Simulation summary

At the a mean-field microkinetic model on optB88-vdW//rev-vdW-DF2 (worse than guessing on published processes) level, thermal ALD of Ru on Ru(0001) from Ru(tmm)(CO)3, then O3, then H2 (doses: 10 Pa for 2 s then 100 Pa for 10 s then 100 Pa for 10 s, with 5 s purges, tmm: trimethylenemethane) (remark: this model missed its lab check; the model has no sink for the precursor's carbon, so any that stays limits growth; no sign that the precursor is stable) shows a high-temperature end of the ALD window for a scan from 50 to 400 °C of 325 °C.
At the a mean-field microkinetic model on RPBE//rev-vdW-DF2 (worse than guessing on published processes) level, thermal ALD of Rh on Rh(211) from Rh(acac)(CO)2, then O2, then H2 (doses: 10 Pa for 2 s then 100 Pa for 10 s then 100 Pa for 10 s, with 5 s purges, acac: acetylacetonate) (remark: this model missed its lab check; every site acts as a step edge in the model; the precursor already loosens a ligand as it lands; the model has no sink for the precursor's carbon, so any that stays limits growth; no sign that the precursor is stable; saturation is unsure, as dense layers rebuild the surface; near this end, the outcome rests on a by-product's vapour pressure, which is very unsure) shows a high-temperature end of the ALD window for a scan from 50 to 400 °C of 400 °C.
At the a mean-field microkinetic model on rev-vdW-DF2 (worse than guessing on published processes) level, thermal ALD of RuSi on Ru/Si-terminated CsCl-type RuSi(110) from [RuCl2(CO)3]2, then SiHCl3, then H2 (doses: 10 Pa for 2 s then 100 Pa for 10 s then 100 Pa for 10 s, with 5 s purges) (remark: this model missed its lab check; growth from the precursor alone may be false; the model has no sink for the precursor's carbon, so any that stays limits growth; no sign that the precursor is stable; some by-products' volatility is assumed; the window has gaps; a dose's limit may be the assumed depth at some temperatures) shows a high-temperature end of the ALD window for a scan from 50 to 400 °C of 350 °C.
At the a mean-field microkinetic model on rev-vdW-DF2 (worse than guessing on published processes) level, Co2(CO)8/SiH4/H2 thermal ALD of CoSi2 (dosed in that order) on Si-terminated CoSi2(111) (doses: 10 Pa for 2 s then 100 Pa for 10 s then 100 Pa for 10 s, with 5 s purges) (remark: this model missed its lab check; growth from the precursor alone may be false; the model has no sink for the precursor's carbon, so any that stays limits growth; no sign that the precursor is stable; rests on which adsorbates are assumed to crowd each other; the precursor may go on decomposing, so the real window may end far lower; the film may be impure) shows a high-temperature end of the ALD window for a scan from 50 to 400 °C of 350 °C.